First-principles data

DFT-r2SCAN run on barium indium gallium germanide Ba2In4GaGe3 in P-4m2 finished: bare intraband plasma frequency ħω_p = 4.66 eV, lowest of the three principal unscreened plasma energies = 0.89 eV, position of the lowest plasmon resonance = 11.31 eV, solar absorptance of an opaque sample = 39 %, daylight transmission at 10 nm thickness = 19 %, width of the hyperbolic frequency range = 0.48 eV
DFT-r2SCAN run on Mg-Pd-Sn compound MgPd6Sn in P4/mmm finished: bare intraband plasma frequency ħω_p = 4.64 eV, plasmonic quality factor −ε_1/ε_2 at 633 nm = 0.30, solar absorptance of an opaque sample = 36 %, daylight transmission at 10 nm thickness = 21 %, width of the hyperbolic frequency range = 0.00 eV, average interband ε₂ between 800 and 2500 nm = 39